{"formula": "Ti₂GeN", "sg": "#166", "xc": "HISS", "remark": "without LO-TO splitting", "ω_max(Γ) [cm⁻¹]": 630}
{"formula": "In₂GaAlP₃Sb", "sg": "#8", "case": "+2% biaxial strain in (001), no Poisson relaxation", "xc": "HSE06 hybrid DFT", "remark": "without LO-TO splitting", "ω_max(Γ) [cm⁻¹]": 364}
{"formula": "K₂SnGeBr₆", "sg": "#146", "xc": "r2SCAN meta-GGA", "remark": "doubtful: this method may have relaxed the cell to another structure than the given one; without LO-TO splitting", "ω_max(Γ) [cm⁻¹]": 200}
{"formula": "RbNaO", "sg": "#216", "xc": "SevenNet-0 (machine-learned potential)", "remark": "without LO-TO splitting", "ω_max(Γ) [cm⁻¹]": 192}
{"formula": "Cu₂SnTe₃", "sg": "#44", "xc": "r2SCAN meta-GGA", "remark": "without LO-TO splitting", "ω_max(Γ) [cm⁻¹]": 185}
{"formula": "RbCdYF₆", "sg": "#149", "xc": "BEEF-vdW", "remark": "without LO-TO splitting", "ω_max(Γ) [cm⁻¹]": 426}
{"formula": "Pb4STe3", "sg": "C2/m", "case": "+1.5% uniaxial strain along [010]", "xc": "DFT (PBEsol)", "remark": "without LO-TO splitting", "ω_max(Γ) [cm⁻¹]": 156}
{"formula": "Sb₄Se₄BrCl₃", "sg": "#156", "case": "-3.6% uniaxial deformation along [11̄00]", "xc": "rVV10", "remark": "without LO-TO splitting", "ω_max(Γ) [cm⁻¹]": 212}
{"formula": "PbTaO₃", "sg": "#221", "xc": "HSE06 hybrid DFT", "remark": "without LO-TO splitting", "ω_max(Γ) [cm⁻¹]": 550}
{"formula": "ScNiCuAl", "sg": "#216", "xc": "DFT (PBEsol)", "remark": "without LO-TO splitting", "ω_max(Γ) [cm⁻¹]": 300}
{"formula": "BaSrCa₂O₂S₂", "sg": "#156", "xc": "MACE-MPA-0 (machine-learned potential)", "remark": "without LO-TO splitting", "ω_max(Γ) [cm⁻¹]": 525}
{"formula": "InSnBi", "sg": "F-43m", "xc": "DFT (PBEsol)", "remark": "without LO-TO splitting", "ω_max(Γ) [cm⁻¹]": 94}